Computed values

amorphous In-Zn oxide (In:Zn = 5:1), In atom (bonded to 6 O; to 5 O without the defect; 2.82 Å from the defect) at interstitial H (charge +1; as a hydroxyl; nearest metals In at 2.7 Å, Zn at 2.7 Å, In at 2.8 Å, In at 2.9 Å and In at 3.2 Å) | LAK on r2SCAN geometries (remark: such values missed their lab check, which had only other elements; a learned potential made the glass; includes a lasting rearrangement of the glass) | ¹¹⁵In NQCC (C_Q): 339 MHz